Calculated properties

Within r²SCAN+U, MoSi₂O₇ [No. 8] is found to have a compression modulus of 22 GPa. The (100) surface of GeVO4 [I41md] was studied in r²SCAN+U, where its E_vac − E_VBM equals 5.98 eV. Within DFT-r2SCAN, the (10-13) surface of MgAu₂Ga [No. 194] is found to have a surface energy per unit area of 1.00 J/m^2. LiPd₂ScTe₂ [No. 166] was studied in r²SCAN+rVV10, where its formation enthalpy equals -0.92 eV/atom. The (210) surface of TaCoSi [No. 62] (no spin) was studied in DFT-r2SCAN, where its work function φ equals 4.67 eV. The (100) surface of Ba3GeO [Pnma] was studied in DFT-r2SCAN, where its E_vac − E_VBM equals 1.70 eV. Within DFT-r2SCAN, ThV₂SiCP [No. 123] is found to have a mass density of 7.62 g/cm^3, a decomposition energy ΔEd (compound minus competing phases) of 186 meV per atom, a crystal binding energy relative to isolated atoms of 5.97 eV/atom and a density of states at the Fermi energy of 0.46 per eV per atom. A neutral Lu vacancy in LuAlO3 [Pnma] was studied in DFT-r2SCAN, where its vacancy-induced Δμ_tot equals 3 μ_B. SmZnAsO [R-3m] was studied in HSEsol, where its formation enthalpy equals -1.98 eV/atom. Within r²SCAN+rVV10, the (0001) surface of Ti₂SiTe₂ [No. 166] is found to have a work function φ of 5.12 eV. BeGeN2 [Pbam] was studied in DFT-r2SCAN, where its mean atomic volume equals 9.3 Å^3/atom. Within DFT-r2SCAN, Mg5CdO6 [C2/m] is found to have a theoretical band gap of 3.66 eV.